Simulation summary

- low-density amorphous InGaZnO4 (5.53 g/cm³), Ga atom (bonded to 5 O; 3.53 Å from the defect) at an O vacancy holding one H (charge +1; as H on metal; the missing O was bonded to 1 In and 2 Ga; nearest metals Ga at 1.7 Å, In at 2.2 Å, Ga at 2.5 Å, Zn at 3.0 Å and Ga at 3.5 Å): HSE06 on r2SCAN geometries (remark: such values missed their lab check; a learned potential made the glass) ⁷¹Ga quadrupole coupling constant (C_Q) -25.6 MHz